First-principles data

## FrY(CO3)2 [C2/c]
r2SCAN results
mh* at 17° from [101]: 1.5 m_e
hole effective mass along the b axis: 4.2 m_e
mh* at 5° from [101̄]: 16 m_e

## Tl₃BiSc₂Se₆ (thallium bismuth scandium selenide) [C2/m]
r2SCAN+rVV10 results
effective hole mass along the ab-plane normal: 0.18 m_e
hole effective mass along the b axis: 0.47 m_e
mh* (∥ a): 0.48 m_e